r²SCAN+rVV10 run on ZnKRb2Br5 (No. 140) finished: average Bader charge of Rb = 0.84 e, average Bader charge of K = 0.89 e, average Bader charge of Zn = 1.01 e, average Bader charge of Br = -0.72 e
r²SCAN run on SnFeMn2N (No. 123) finished: average Bader charge of Mn = 0.79 e, average Bader charge of Fe = 0.56 e, average Bader charge of Sn = -0.52 e, average Bader charge of N = -1.61 e
r²SCAN run on fluorite americium(IV) oxide finished: average Bader charge of Am = 2.35 e, average Bader charge of O = -1.17 e
r²SCAN+rVV10 run on PtPTe (No. 60) finished: average Bader charge of Pt = -0.30 e, average Bader charge of P = 0.09 e, average Bader charge of Te = 0.21 e